DFT results

wurtzite GaN doped with Zr (12.5% of cation sites), charge-compensated by cation vacancies (4.17% of cation sites) (zero stress, single Ga₄₀Zr₆N₄₈ SQS, lowest-energy unconstrained switching path found, 48 f.u. reversed) was studied in r2SCAN (remark: not checked against measurements), where its polarization reversal barrier equals 82.4 meV per formula unit.
polar orthorhombic (Pca21) HfO2 with Sc on 12.5% of the cation sites and F on 6.25% of the anion sites (stress-free, one quasi-random Hf28Sc4O60F4 cell, uniform polarization reversal with oxygen crossing the cation planes, through Pbcm) was studied in PBEsol (remark: not checked against measurements), where its polarization reversal barrier equals 145.7 meV per formula unit, its energy of the switched state relative to the initial state, with the dopant sites unchanged equals -0.1 meV per formula unit and its half of the polarisation reversal 2P_s along the c-axis equals 64.0 μC/cm2.
Within LDA, wurtzite AlN with Lu on 33.3% of the cation sites ((0001) film at -2% biaxial strain, one quasi-random Al32Lu16N48 cell, lowest unconstrained path found for polarization reversal in 48 formula units) (remark: not checked against measurements) is found to have a polarization reversal barrier of 56.5 meV per formula unit.
Within r2SCAN+rVV10, polar orthorhombic (Pca21) ZrO2 with Y on 6.25% of the cation sites and compensating vacancies on 1.56% of the O sites ((001) film at +2% biaxial strain, one quasi-random Zr30Y2O63 cell, uniform polarization reversal through the tetragonal structure) (remark: not checked against measurements; the tetragonal structure is no minimum here, so the path may pass by others) is found to have a polarization reversal barrier of 32.9 meV per formula unit, an energy of the switched state relative to the initial state, with the dopant sites unchanged of 12.6 meV per formula unit and a half of the polarisation reversal 2P_s along the c-axis of 40.9 μC/cm2.
Within r2SCAN, Li and Ti co-doped wurtzite AlN (4.17% and 8.33% of cation sites, respectively) (zero stress, single Al₄₂Ti₄Li₂N₄₈ SQS, lowest-energy unconstrained switching path found, 48 f.u. reversed) (remark: not checked against measurements) is found to have a polarization reversal barrier of 66.2 meV per formula unit.
wurtzite GaN containing 50 at.% scandium relative to total cations (Ga₂₄Sc₂₄N₄₈ SQS (one configuration), (0001) film strained biaxially by +1%, homogeneous +P to -P or reverse switching through the layered hexagonal structure) was studied in PBEsol (remark: not checked against measurements), where its polarization reversal barrier equals 113.1 meV per formula unit and its energy of the switched state relative to the initial state, with the dopant sites unchanged equals 1.8 meV per formula unit.
Within LDA, wurtzite GaN containing 20.8 at.% scandium relative to total cations (zero stress, single Ga₃₈Sc₁₀N₄₈ SQS, lowest-energy unconstrained switching path found, 48 f.u. reversed) (remark: not checked against measurements) is found to have a polarization reversal barrier of 97.6 meV per formula unit.
wurtzite AlN with Sc on 25% of the cation sites ((0001) film at -2% biaxial strain, one quasi-random Al36Sc12N48 cell, uniform polarization reversal through the layered hexagonal structure) was studied in HSE06 on r2SCAN+rVV10 geometries (remark: not checked against measurements), where its polarization reversal barrier equals 434.1 meV per formula unit.
wurtzite Ga₀.₇₅Sc₀.₂₅N containing 8.33 at.% boron relative to total cations (σ = 0, Ga₃₂Sc₁₂B₄N₄₈ SQS (one configuration), homogeneous P reversal, wurtzite → h-BN-like → inverted wurtzite) was studied in LDA (remark: not checked against measurements), where its polarization reversal barrier equals 240.8 meV per formula unit and its energy of the switched state relative to the initial state, with the dopant sites unchanged equals -1.1 meV per formula unit.
wurtzite AlN containing 16.7 at.% chromium relative to total cations (σ = 0, Al₄₀Cr₈N₄₈ SQS (one configuration), homogeneous P reversal, wurtzite → h-BN-like → inverted wurtzite) was studied in r2SCAN+rVV10 (remark: not checked against measurements; an electronic state is unsure), where its polarization reversal barrier equals 113.5 meV per formula unit, its energy of the switched state relative to the initial state, with the dopant sites unchanged equals 3.0 meV per formula unit and its half of the polarisation reversal 2P_s along the c-axis equals 126.3 μC/cm2.
polar orthorhombic ZrO₂ containing Ce on 12.5% of the cation sites in a planar arrangement, adjacent cation planes normal to the b axis being filled in turn (crossing pathway (O through the cation planes, via Pbcm), uniform ferroelectric switching in a Zr₂₈Ce₄O₆₄ supercell at zero stress) was studied in HSE06 on r2SCAN+rVV10 geometries (remark: not checked against measurements), where its polarization reversal barrier equals 164.0 meV per formula unit.
Hf₀.₅Zr₀.₅O₂:Zn (Pca2₁, 3.12% cation-site substitution, 1.56% of O sites vacant for charge balance) (zero stress, single Zr₁₆Hf₁₅ZnO₆₃ SQS, lowest-energy unconstrained switching path found, 32 f.u. reversed) was studied in r2SCAN+rVV10 (remark: not checked against measurements), where its polarization reversal barrier equals 39.4 meV per formula unit.
polar orthorhombic (Pca21) Hf0.5Zr0.5O2 with Gd on 12.5% of the cation sites, Si on 6.25% of the cation sites and compensating vacancies on 3.12% of the O sites (stress-free, one quasi-random Hf13Zr13Gd4Si2O62 cell, lowest unconstrained path found for polarization reversal in 32 formula units) was studied in r2SCAN+rVV10 (remark: not checked against measurements; a more distorted form of the stress-free polar phase is lower), where its polarization reversal barrier equals 84.5 meV per formula unit.
Within r2SCAN, Ce-substituted Pca2₁ Hf₀.₅Zr₀.₅O₂, 6.25% of cation sites ((111) layer under equibiaxial strain of +2%, one Hf₁₅Zr₁₅Ce₂O₆₄ special quasi-random cell, domain-wall-free switching through Pbcm with oxygen displaced across the cation layers) (remark: not checked against measurements) is found to have a polarization reversal barrier of 171.9 meV per formula unit, an energy of the switched state relative to the initial state, with the dopant sites unchanged of -6.6 meV per formula unit and a half of the polarisation reversal 2P_s along the c-axis of 74.1 μC/cm2.
Within r2SCAN+rVV10, polar orthorhombic (Pca21) ZrO2 with Ti on 6.25% of the cation sites ((111) film at +2% biaxial strain, one quasi-random Zr30Ti2O64 cell, lowest unconstrained path found for polarization reversal in 32 formula units) (remark: not checked against measurements) is found to have a polarization reversal barrier of 13.7 meV per formula unit.
ZrO₂:Ca (Pca2₁, 3.12% cation-site substitution, 1.56% of O sites vacant for charge balance) ((001) layer under equibiaxial strain of +3%, one Zr₃₁CaO₆₃ special quasi-random cell, domain-wall-free switching through Pbcm with oxygen displaced across the cation layers) was studied in LDA (remark: not checked against measurements), where its polarization reversal barrier equals 126.8 meV per formula unit, its energy of the switched state relative to the initial state, with the dopant sites unchanged equals 0.0 meV per formula unit and its half of the polarisation reversal 2P_s along the c-axis equals 67.8 μC/cm2.